Calculated properties

r2SCAN+U+rVV10 run on triclinic Fe(O2)F2 (P-1) finished: m*e (∥ layers) = 8.6 mₑ, electron effective mass for density of states calculations = 13 mₑ, NC (300 K) = 1.2e+21 cm⁻³, gap to the next-higher conduction band in the same spin channel = 0.04 eV, effective hole mass = 36 mₑ, in-plane effective mass of holes = 27 mₑ